crystal, space group, functional, spin-conserving Eg^dir (G0W0/HSE06) [eV], splitting between majority- and minority-spin conduction band edges in HSE06-based G0W0 [eV], HSE06+G0W0 band gap [eV], VBM exchange splitting ΔEex (G₀W₀/HSE06) [eV]
Na4CuO3, "Cc, monoclinic", G0W0 from HSE06, 4.25, 0.09, 4.16, 0.16
NiAsO3, "P1, triclinic", G0W0 from HSE06, 5.68, 0.00, 5.43, 0.00
SrV2O5, "Pmmn, orthorhombic", G0W0 from HSE06, 4.01, 0.00, 3.96, 0.00
MgV2O4, "I41/a, tetragonal", G0W0 from HSE06, 3.39, 0.00, 3.25, 0.00